| Compound | Space group | Functional | Density of states within about 0.2 eV of the Fermi energy [states/eV per atom] |
|---|---|---|---|
| SiC | P-4m2 | r2SCAN meta-GGA | 0.240 |